Computed values

HSE03 run on Bi3SbGa2Te9 (Cm) finished: theoretical VBM–CBM gap = 0.45 eV
r2SCAN+rVV10 run on WHfTeS3 (Cm) finished: theoretical VBM–CBM gap = 0.00 eV
SOGGA run on Sr2ZnPAs (P21/m), (100) surface, 7.0 Å film finished: theoretical VBM–CBM gap = 0.42 eV
HSE06 run on CdSn4Te5 (I4/m), (100)-oriented surface, 4.9 Å thick film finished: theoretical VBM–CBM gap = 0.00 eV
HSE06 run on Sc3NiAu2 (P-3m1), (10-10) surface, 8.0 Å film finished: theoretical VBM–CBM gap = 0.00 eV
HSE06 run on Au5Zn2Al2 (C2/m), (001)-oriented surface, 20.7 Å thick film finished: theoretical VBM–CBM gap = 0.00 eV
r2SCAN+SOC run on BaPtGe3 (I4mm), (100) surface, 4.6 Å film finished: theoretical VBM–CBM gap = 0.00 eV
HISS run on Sr4SbBr5 (C2/m) finished: theoretical VBM–CBM gap = 2.38 eV
r2SCANh run on SrAu2SnSeS3 (P1) finished: theoretical VBM–CBM gap = 1.55 eV
SG4 run on LaAg5Zn7 (C2) finished: theoretical VBM–CBM gap = 0.00 eV
HSE06 run on NbV3Mo2Si4 (Amm2) finished: theoretical VBM–CBM gap = 0.00 eV
HSE06 run on PtCu (Pmc2_1) finished: theoretical VBM–CBM gap = 0.00 eV
HSEsol+SOC run on Ba2AuP (R-3m), (11-20)-oriented surface, 13.9 Å thick film finished: theoretical VBM–CBM gap = 0.90 eV
HSE06 run on IrPd2Sn4, (10-11) slab, about 11 Å thick, orientation given in the ordered crystal's axes, with germanium in place of the outermost tin finished: theoretical VBM–CBM gap = 0.00 eV
r2SCAN run on Zn2Ta3NbN8 (R-3m) finished: theoretical VBM–CBM gap = 0.45 eV
AM05 run on La4PtSeS2 (Imma) finished: theoretical VBM–CBM gap = 0.00 eV
HSE06 run on V8Ir (I4/mmm), (110)-oriented surface, 18.8 Å thick film finished: theoretical VBM–CBM gap = 0.00 eV
HSE06 run on MnGaSi (I4/mmm), (001) surface, 9.2 Å film finished: theoretical VBM–CBM gap = 0.00 eV
HSE06 run on PtPd2Al (I4/mcm), (101) surface, 4.4 Å film finished: theoretical VBM–CBM gap = 0.00 eV
PBEsol run on LaRhSb2, (100) slab, about 13 Å thick, orientation given in the ordered crystal's axes, with samarium in place of the outermost lanthanum finished: theoretical VBM–CBM gap = 0.00 eV
HSE06 run on MoGe2O6 (C2/c), (001)-oriented surface, 10.6 Å thick film finished: theoretical VBM–CBM gap = 2.03 eV
WC run on Au2Ag2Ga (C2/c) finished: theoretical VBM–CBM gap = 0.00 eV
HSE06 run on Y2Mo2Ge2C, (100) film, about 9 Å thick (on the ordered crystal's own axes), with Nb for the outermost Mo finished: theoretical VBM–CBM gap = 0.00 eV
PBEsol run on TaWSi (Ima2), (010) surface, 12.0 Å film finished: theoretical VBM–CBM gap = 0.00 eV
MS-PBEl run on NbGe, (001) film, about 10 Å thick finished: theoretical VBM–CBM gap = 0.00 eV
LDA run on TiRuFeGe (F-43m), (110)-oriented surface, 8.3 Å thick film finished: theoretical VBM–CBM gap = 0.00 eV
HISS run on Fr2SnI4 (I4/mmm), (100)-oriented surface, 6.1 Å thick film finished: theoretical VBM–CBM gap = 2.53 eV
optB88-vdW run on CaSn2S5 (Pmmn), sheet, 1 layer finished: theoretical VBM–CBM gap = 1.35 eV
r2SCAN run on Au8CuGe2 (C2/m) finished: theoretical VBM–CBM gap = 0.00 eV
HSE06 run on CsAuSe3 (C2/c), (001) surface, 3.5 Å film finished: theoretical VBM–CBM gap = 2.75 eV
r2SCAN+SOC run on La2AsTe (P4/mmm), (110) surface, 12.5 Å film finished: theoretical VBM–CBM gap = 0.00 eV
HSE06 run on Ag8SbAs2 (C2/m) finished: theoretical VBM–CBM gap = 0.00 eV